Computed values

When PNO in I212121 (-1% biaxial strain in the (010) plane) is calculated with hybrid DFT (HSE06), the theoretical E$_{gap}$ is 6.80 eV. We ran evGW0@r²SCAN on Li$_5$InO$_4$ in No. 10 and found that its theoretical E$_{gap}$ is 6.00 eV. When CsLi$_2$TeBr in No. 107 (same cell size and shape as CsLi$_2$TeCl) is calculated with r²SCAN0, the theoretical E$_{gap}$ is 4.43 eV. We ran hybrid DFT (HSE06) on spinel CdIn$_2$O$_4$ and found that its theoretical E$_{gap}$ is 2.54 eV. We ran r²SCAN+rVV10 on MgCd$_4$Te$_5$ in No. 160 (uniaxially strained by +2.25% along [1$\bar{1}$00]) and found that its theoretical E$_{gap}$ is 1.32 eV. When BaSrCa$_2$O$_2$Te$_2$ in No. 156 ((0001) in-plane biaxial strain of +3.6%) is calculated with B3PW91, the theoretical E$_{gap}$ is 3.59 eV. We ran DD-r²SCANH on HfZrO$_4$ in No. 31 (uniaxially strained by -1.5% along [100]) and found that its theoretical E$_{gap}$ is 4.98 eV. We ran DFT (r2SCAN) on Cs3RbS2 in P-4m2 and found that its theoretical E$_{gap}$ is 2.23 eV. We ran HSEsol on Hf$_8$Fe$_3$Ni in No. 89 and found that its theoretical E$_{gap}$ is 0.00 eV. We ran hybrid DFT (HSE06) on Cu$_4$Zn$_2$Si$_2$Se$_5$S$_3$ in No. 1 (under +2.25% shear between [001] and [100]) and found that its theoretical E$_{gap}$ is 2.09 eV. We ran MS1 on FrInS2 in C2/c and found that its theoretical E$_{gap}$ is 2.91 eV. When Ti$_3$Cu$_2$ in No. 139 (2 GPa) is calculated with hybrid DFT (HSE06), the theoretical E$_{gap}$ is 0.00 eV.